Calculated properties

Formula  Symmetry  Case  Functional  Remark  Result
reaction Ir(EtCp)(chd)* + O* → Ir(EtCp)* + cyclo[CH(O)CHCH2CH2CHCH]* on Ir(111) precovered with 7.4 O per nm²  -  1.61 nm² cell, chd: 1,3-cyclohexadiene  harmonic transition-state theory on RPBE//rev-vdW-DF2  includes a transfer of charge that depends on the cell, and is probably overstated; an adsorbed state may be short-lived; DFT didn't follow the whole path; may be too fast, as any rise to the separated fragments isn't counted  log10 of the forward rate constant in s⁻¹ (200 °C, per site at unit coverages) -11.5; log10 of the forward rate constant in s⁻¹ (300 °C, per site at unit coverages) -7.4; log10 of the forward rate constant in s⁻¹ (400 °C, per site at unit coverages) -4.5
a bilayer of BiTeI (Te-Bi-I from the bottom) on BiTeI (I-Bi-Te from the bottom) in AcB CbA stacking  -  sites lettered from the bottom, anions in capitals  rev-vdW-DF2  not checked against measurements  valence band maximum relative to the vacuum above -5.751 eV; conduction band minimum relative to the vacuum above -4.559 eV
niobium trialuminide  I4/mmm  vacancy-assisted Ag migration, Al-substitutional, in a pair with V_Al, rich limits at Δμ$_{i}$ = 0 or zero vacancy formation energy, whichever is reached first, without other compounds  optB86b-vdW on r2SCAN geometries  the same calculation in r2SCAN missed its lab check; diffusion in real samples may be far faster  activation energy of diffusion with equilibrium vacancies (Nb-rich) 3.17 eV; activation energy of diffusion with equilibrium vacancies (Al-rich) 3.73 eV
amorphous mixed oxide of indium, gallium and zinc in the atomic proportions 5:1:6  -  O atom (bonded to 4 In; 2.80 Å from the defect) at interstitial H (charge -1; as H on metal; nearest metals In at 1.8 Å, In at 1.9 Å, In at 2.8 Å, Ga at 3.1 Å and In at 3.5 Å)  r²SCAN  not checked against measurements; a learned potential made the glass; usually not the lowest form at this charge; includes a lasting rearrangement of the glass; without the cell's charged background, about 0.2 eV higher per unit of positive charge; with the core hole its sign may differ  initial-state O 1s binding-energy shift (relative to its element's mean in the defect-free film) -0.15 eV; initial-state O 1s binding-energy shift (relative to the same atom without the defect) -0.21 eV
4H-silicon carbide  -  complex of a B substitutional on Si and C on the Si site (BSi–CSi), 4H polytype, charge 0, C1 symmetry, local vibrational mode: the 5th highest of 5 found about its light atoms, mainly a stretch of C-C, in a phonon gap  r²SCAN  its lab check passed, but had no case like this; further local modes may be missing  isotope shift of the harmonic wavenumber (¹³C in place of ¹²C at the defect's C) -2.2 cm-1; isotope shift of the harmonic wavenumber (¹³C in place of ¹²C at a C 1.69 Å from the defect's C) -13.1 cm-1
clean Rh(111) surface after uptake of 1.3 Cl atoms/nm²  -  reaction Cl(g) → Cl(surface), in-plane supercell area: 0.75 nm2  r2SCAN+rVV10  this method missed its lab check; its electronic state is in doubt; r2SCAN+rVV10's magnetism here may be an artefact  mean reaction energy (from zero up to this coverage) -3.75 eV
zinc-blende boron phosphide  -  Cr substitutional on B (CrB), q = -1, without phonon-carrier scattering  PBEsol (partly with r2SCAN force constants) + T-matrix and Boltzmann transport  the same calculation in r2SCAN missed its lab check on dopants that give free carriers; from a small supercell, whose images affect the defect strongly  lattice thermal conductivity at 300 K (1e17 defects/cm³) 491 W/(m K); lattice thermal conductivity at 300 K (1e18 defects/cm³) 458 W/(m K); lattice thermal conductivity at 300 K (1e19 defects/cm³) 336 W/(m K); lattice thermal conductivity at 300 K (1e20 defects/cm³) 166 W/(m K); lattice thermal conductivity at 300 K (1e21 defects/cm³) 60.0 W/(m K)
antipolar orthorhombic (Pbca) ZrO2 with Nd on 6.25% of the cation sites and compensating vacancies on 1.56% of the O sites  -  clamped to the polar phase's (111) plane at -2% biaxial strain, in its own lowest orientation, one quasi-random Zr30Nd2O63 cell  r2SCAN+rVV10  not checked against measurements  energy relative to the polar Pca21 film -5.6 meV per formula unit
rutile SnO2  P42/mnm  Ni on Sn's site, charge -2, spin 1, about D2h symmetry, nucleus: Sn with 6 O at 1.99 to 2.09 Å, 3.67 Å from the atom with the most spin, mean of 4 alike  r2SCAN on HSE06 geometries  the isotropic part lacks core polarization  isotropic ¹¹⁹Sn hyperfine coupling a -28.4 MHz; axial ¹¹⁹Sn hyperfine coupling b (A∥ = a + 2b) -1.50 MHz
amorphous mixed oxide of indium, gallium and zinc in the atomic proportions 2:1:2  -  Ga atom (bonded to 4 O; 3.75 Å from the defect) at an O vacancy holding one H (charge -1; as H on metal; the missing O was bonded to 1 In, 1 Ga and 1 Zn; nearest metals Ga at 1.5 Å, Zn at 1.9 Å, In at 2.0 Å, Zn at 3.4 Å and Zn at 3.7 Å)  r²SCAN  such values missed their lab check; a learned potential made the glass; it may ionize in a larger cell; metals trap two of the electrons, and in HSE06 such forms are almost never as stable as charge +1  quadrupole coupling C_Q of ⁷¹Ga -20.1 MHz; field-gradient asymmetry η 0.05
germanium  -  substitutional Cu atom (CuGe), at the measured lattice, charge -2, spin 1/2, about Cs symmetry, nucleus: Ge with 4 Ge at 2.45 Å, 4.09 Å from the atom with the most spin, mean of 3 alike  HSE  probably depends on the cell's size; sensitive to the k-mesh; the isotropic part lacks core polarization  principal ⁷³Ge hyperfine value (smallest in size) -3.32 MHz; principal ⁷³Ge hyperfine value (middle in size) -3.45 MHz; principal ⁷³Ge hyperfine value (largest in size) -7.00 MHz
F absorbed interstitially beneath the Si/Ti mixed-terminated (131) surface of C54-type TiSi$_{2}$  -  cell axes ordered a < b < c, 1.4 F/nm², most stable subsurface site (0–2.15 Å)  rev-vdW-DF2  a host atom moved far off its site; metastable, as a structure with a displaced host atom lies lower  vibrational frequency of F in the fixed host (lowest of three modes) 247 cm⁻¹; vibrational frequency of F in the fixed host (middle of three modes) 310 cm⁻¹; vibrational frequency of F in the fixed host (highest of three modes) 360 cm⁻¹
W  Im-3m  Mn migration by the vacancy mechanism, path: the lowest for long-range travel, on W's site, paired with a vacancy of W  RPBE  -  migration barrier 1.61 eV
MgO(111) (hydroxylated, bridging OH: 13.1 nm⁻²)  -  surface O atom (bonded to H and 3 Mg, and to Ga of the adsorbate; donating 2 H bonds to O; 0.3 Å above the adsorbate-free surface's top heavy atom) beside intact adsorbed GaMe3, at a coverage of 1.09/nm²  r2SCAN ΔSCF on r2SCAN+rVV10 geometries  its lab check passed, but had no case like this  core-level O 1s binding energy (from the vacuum level of the adsorbate-free surface, calibrated to one measured line) 534.47 eV; core-level O 1s binding-energy shift (relative to the substrate's own line) 2.24 eV; initial-state part of the O 1s shift (relative to the substrate's own line) 2.04 eV; final-state (screening) part of the O 1s shift (relative to the substrate's own line) 0.20 eV
AuAl  P2$_{1}$/m  rearranged configuration of N initially on the Au site, initial position: Au(2e), nearest Al at 2.59 Å, β = 92°  RPBE + defect scattering theory  not checked against measurements; a host atom left its site as it relaxed  residual resistivity in the dilute limit (averaged over directions) 26.7 μΩ cm per at.%
(2×1)-reconstructed Si(100) surface with each dimer capped by one NH$_{2}$ and one H and all NH$_{2}$ on the same side of the row  -  band of the scissor of NH2 bonded to Si (3 modes per cell) at the reacting site before the step N-H* + SiMe3(NMe2) → N-SiMe3* + HNMe2, slab model with a cell area of 1.2 nm²  rev-vdW-DF2  not checked against measurements  infrared intensity (per cell, field normal to the surface) 25 km/mol
H_i defect in amorphous Al-Sn-Zn oxide, cation ratio Al:Sn:Zn = 1:2:4  -  -  HSE06 (relaxed in HSE06)  a learned potential made the glass; not checked against measurements; the RPA puts such levels lower in energy; some of its traps are shallow in r2SCAN, and may ionise in a larger cell  standard deviation over sites of the transition level (+1/-1) 0.23 eV; standard deviation over sites of the transition level (+1/-1, after any downhill hop at each charge) 0.28 eV
fluorinated (10$\bar{1}$0) facet of wurtzite-phase ZnO carrying 11.9 F per square nanometre  -  ligand transfer F* + SiBr(CH3)3 → Br* + SiF(CH3)3, which hands Br to a top Zn atom (originally bonded to 4 F and 1 O), in-plane supercell area: 1.34 nm2  r2SCAN+rVV10  the surface is metastable, as it has a lower form  length of the new Br-Zn bond in the product 2.42 Å
a-InZnO (In:Zn = 1:5)  -  Zn atom (bonded to 3 O; to 4 O without the defect; 3.88 Å from the defect) at an O vacancy holding one H (charge -1; as H on metal; the missing O was bonded to 4 Zn; nearest metals Zn at 1.9 Å, Zn at 1.9 Å, Zn at 2.0 Å, Zn at 2.5 Å and In at 3.0 Å)  r²SCAN  such values missed their lab check; a learned potential made the glass; it may ionize in a larger cell; metals trap two of the electrons, and in HSE06 such forms are almost never as stable as charge +1  quadrupole coupling C_Q of ⁶⁷Zn -46.1 MHz; field-gradient asymmetry η 0.88
gas-phase ion-pair formation e⁻ + YCl3(NMe3) → YCl2(NMe3)⁺ + Cl⁻ + e⁻  -  -  PBE0-D3(BJ)//ωB97X-D3(BJ)  not checked against measurements  thermochemical threshold energy at 0 K 7.49 eV
diffusion of the interstitial H along the coincidence interface of Pnma NiSi(010) with two sheets of graphene  -  supercell with 4:21 surface unit cells, rotation angle 12.6°, in-plane strains in graphene of 2.4% and 1%  r2SCAN+rVV10  the same calculation in r2SCAN missed its lab check; an idealized interface  migration barrier (along [100]) 0.79 eV; migration barrier (along [00-1]) 0.79 eV; migration barrier in the easiest direction minus the bulk's 0.51 eV; migration barrier in the easiest direction minus the bulk's, plus the segregation energy -1.08 eV
tin interstitial in amorphous SiBCN with 8% hydrogen  -  charge state +4, averaged over the lowest-energy site in each cell  r²SCAN  the glass is a bond-switching model; the guest binds to a flaw of the glass in some cells  Bader charge of Sn 1.28 e; net spin moment 0.0 μB
hydroxyl-covered monoclinic ZrO$_{2}$($\bar{1}$11) with 4.5 bridged OH groups per nm²  -  band of the bend of OH bonded to two Zr (the lower in wavenumber of 2 such; one mode per cell) at the reacting site before the step O-HfCl3* + H2O → O-HfCl2(OH)* + HCl (earlier: HfCl4 binds at O-H and loses Cl as HCl), slab model with a cell area of 1.3 nm²  GGA-PBEsol  such values missed their lab check in r2SCAN+rVV10  harmonic wavenumber 744 cm-1
substitutional C on an O site near the amorphous HfO$_{2}$/amorphous In$_{3}$GaZn$_{2}$O$_{8}$ interface  -  0.5 Å deep in a-In$_{3}$GaZn$_{2}$O$_{8}$, measured from interface 1  TASK  one site in one model; one charge is only metastable; the glass itself may hold the carrier; the defect moves or rebonds away from this site; includes a wider rearrangement of the stack; the same calculation in HSE06 missed its lab check  transition level above valence band of amorphous In3GaZn2O8 (+6/+4) 2.19 eV
c-indium sesquioxide  -  complex of a C substitutional on O and a W substitutional on In (CO–WIn), charge +3, on the In site with 6 O at 2.13 to 2.23 Å, atom: W with 1 C at 1.90 Å and 5 O at 1.95 to 2.04 Å, part of the defect  HSE06 ΔSCF on r2SCAN geometries  such values missed their lab check, which had only other elements  core-level W 4f binding-energy shift (relative to W on In's site at charge +3) -1.52 eV
monoclinic hafnium dioxide  -  complex of an In substitutional on Hf and a Nb substitutional on Hf (InHf–NbHf), charge +1, spin 1/2, about C1 symmetry, nucleus: O with 2 Hf at 2.03 to 2.09 Å and 1 In at 2.09 Å, 2.81 Å from the atom with the most spin  r2SCAN on HSE06 geometries  in a test radical the isotropic part was over 25% off the all-electron value  isotropic ¹⁷O hyperfine coupling a -5.82 MHz; axial ¹⁷O hyperfine coupling b (A∥ = a + 2b) -6.50 MHz
first intermediate in the aqueous cleavage of the Si-O bond of SiF3-OHf(OH)3 (a cluster model of a silicate of Hf) by HF  -  3 further explicit waters, etchant at 1 mol/L, associative path; at this point: adduct  B3LYP-D4/C-PCM  -  Si-O distance (bond to the leaving group) 1.620 Å
copper  Fm$\bar{3}$m  platinum impurity atom on the (111) facet, Pt adatom at an fcc hollow site on the terrace, unreconstructed vicinal (557) surface, A-type steps, terrace width 12.4 Å, one Pt per 7.6 Å of step length  GGA-PBEsol  converged only to about 0.04 eV  change in the work function from the clean surface's -0.10 eV
gaseous Mg(NH2)(OtBu)  -  name: amido(tert-butoxo)magnesium  binary-encounter-Bethe (BEB) theory on G0W0 levels//ωB97X-D3(BJ)  not checked against measurements  electron-impact ionization rate coefficient (Maxwellian electrons, kT = 2 eV) 5.8e-16 m³/s; electron-impact ionization rate coefficient (Maxwellian electrons, kT = 3 eV) 4.4e-15 m³/s; electron-impact ionization rate coefficient (Maxwellian electrons, kT = 5 eV) 2.8e-14 m³/s; electron-impact ionization rate coefficient (Maxwellian electrons, kT = 10 eV) 1.4e-13 m³/s
Nb impurity at the (11$\bar{2}$3) symmetric tilt boundary with [1$\bar{1}$00] tilt axis in hexagonal close-packed Ru  -  1 solute atom per 0.83 nm²  r²SCAN  this method missed its lab check  segregation energy from a substitutional site in bulk Ru (negative if bound) (most stable site) -0.90 eV
HfC  Fm-3m  Sb migration by the vacancy mechanism, on Hf's site, paired with a vacancy of Hf, rich limits set by the pure elements or spontaneous vacancies, ignoring other compounds  PBEsol on r2SCAN geometries  the same calculation in r2SCAN missed its lab check; a lower path may be missing; diffusion in real samples may be far faster  activation energy of diffusion with equilibrium vacancies (Hf-rich) 11.44 eV; activation energy of diffusion with equilibrium vacancies (C-rich) 10.22 eV
osmium  P6$_{3}$/mmc  yttrium on an osmium site at an I2-type (0001) stacking fault  r²SCAN  this method missed its lab check  change in the fault energy per 1% of sites (estimated for a dilute random solution) -60.8 mJ/m²